{"formula": "Ru2 Si1", "sg": "Pnma", "case": "Ru interstitial, Ru-Ru dumbbell on the Ru site, approximately along ⟨010⟩", "xc": "RPBE + dilute-defect thermodynamics with r2SCAN vibrations", "remark": "not checked against measurements", "log10 of the equilibrium concentration per lattice site at 400 °C (stoichiometric crystal)": -27.1, "log10 of the equilibrium concentration per lattice site at 400 °C (0.2 at.% excess Ru)": -25.6, "log10 of the equilibrium concentration per lattice site at 400 °C (0.2 at.% excess Si)": -28.5}